DFT results

crystal  space group  system  theory  result
Ga3As2Sb  Imm2  -2% biaxial strain parallel to (100)  GGA-PBEsol  unit cell dimension a 4.185 Å; unit-cell parameter b 12.12 Å; lattice constant c 5.703 Å; volumetric mass density 5.521 g/cm³; mean distance to the closest neighbouring atom 2.461 Å; minimum distance from Sb to its nearest neighbors 2.592 Å
LiCu4BiO4  C2  -1% biaxial strain in the (001) plane  GGA-PBEsol  average electron effective mass 0.91 mₑ